formula; symmetry; theory; D(E) averaged from about 0.4 eV below to about 0.4 eV above EF [states/eV per atom]
RhPtNiAl3; P4mm; DFT (LDA); 0.397